Simulation summary

formula & case & method & remark & static sublimation energy (no vibrations) [kJ/mol] & sublimation enthalpy at 298 K (estimated as the static energy minus 2RT) [kJ/mol] & energy to separate the crystal into unrelaxed molecules [kJ/mol] & energy change of a free molecule on relaxing from its shape in the crystal [kJ/mol] \\
\hline
solid Gd(C5H4SiMe3)3 (C5H4SiMe3 has SMILES C[Si](C)(C)c1cc[cH-]c1) & molecular solid, SG Pbca, 8 f.u./cell & rev-vdW-DF2 & this method missed its lab check on differences between like compounds; this functional's sublimation energies depend on the pseudopotentials & 156.5 & 151.6 & 165.3 & -8.8 \\